DFT results

At the PBEsol level, the (112̄0) facet of CsScS₂ in #160 (13.4-Å-thick slab) shows a calculated E_g of 1.71 eV.
At the HSE06 level, the (10-10) surface of CrNi5 in P-62m (14.7 Å film) shows a net magnetization of 1.23 μB per atom.
At the HSE06 level, the (111) facet of MnSb₂ (manganese diantimonide) in #205 (7.5-Å-thick slab) shows a vacuum work function of 4.65 eV.
At the HISS level, CaMg₂Rh in #63 shows an average DOS within approximately ±0.4 eV of the Fermi level of 0.376 states/eV per atom.